| Compound | Space group | System | Functional | Remark | Surface energy [J/m2] |
|---|---|---|---|---|---|
| Co₂PdNi₄ | R3̄m | (112̄0) face, 6.3-Å-thick slab | MACE-MPA-0 (machine-learned potential) | - | 2.28 |
| Fe2Pt2Pd5 | C2/m | (001) surface, 7.8 Å film | hybrid DFT (HSE06) | doubtful: it includes the strain energy of another functional's geometry | 1.67 |
| RuCoGaGe | F4̄3m | (110) face, 8.3-Å-thick slab | HSEsol | doubtful: it includes the strain energy of another functional's geometry | 1.58 |
| CrFe₃Ir₄ | I4/mmm | (100) face, 9.3-Å-thick slab | DFT (r2SCAN) | doubtful: it includes the strain energy of another functional's geometry | 2.96 |